Measurements on As (R-3m) find a bulk modulus of 59 GPa. Calculations on As in Pm-3m with PBE yield a bulk modulus B of 80 GPa.
Calculations on CaLaPd4Ge4 in No. 12 with PET-OMat-S (machine-learned potential) yield a bulk modulus B of 90 GPa.
Calculations on TaSi7C8 in No. 160 with MACE-MPA-0 (machine-learned potential) yield a bulk modulus B of 206 GPa.
Calculations on Co4Pd in No. 63 with SevenNet-l3i5 (machine-learned potential) yield a bulk modulus B of 210 GPa.
With PET-OMat-S (machine-learned potential), we obtain for AuAg2Cd in No. 156 a bulk modulus B of 86 GPa.
With PBE, we obtain for B2 MoW in No. 221 a bulk modulus B of 283 GPa.
With PBEsol, we obtain for antiperovskite Fe3NiN (in the unit cell of Fe3PdN) a bulk modulus B of 160 GPa.
Calculations on Hf3Co3Ge2Si in No. 174 with PET-OMat-S (machine-learned potential) yield a bulk modulus B of 169 GPa.
With Stillinger-Weber (force field), we obtain for Cd2Zn2S3Se in No. 156 a bulk modulus B of 71 GPa.
Calculations on Mo4Se7Te in No. 6 with SevenNet-0+D3(BJ) (machine-learned potential) yield a bulk modulus B of 58 GPa.
As measured, BaTiO3 (cubic perovskite, Pm-3m) at ambient pressure has a bulk modulus of 200 GPa. Calculations on cubic perovskite barium titanium oxide (pressure: 4 GPa, input structure: I4/mcm) with SevenNet-0 (machine-learned potential) yield a bulk modulus B of 177 GPa.
With MACE-MPA-0 (machine-learned potential), we obtain for K2PtH4 in No. 139 a bulk modulus B of 20 GPa.
With PBE, we obtain for Li3In in Fm-3m a bulk modulus B of 25 GPa.
When Se (P3221) is measured, the bulk modulus is 9.1 GPa (hexagonal, 298 K). Calculations on trigonal Se in P3221 with PBE+D3(BJ) yield a bulk modulus B of 28 GPa.
Calculations on CaSrTa2O6 in No. 123 with PBEsol yield a bulk modulus B of 200 GPa.
As measured, Hf (hcp, P63/mmc) has a bulk modulus of 109 GPa (polycrystal, 298 K). With PBE, we obtain for Hf in Fm-3m a bulk modulus B of 103 GPa.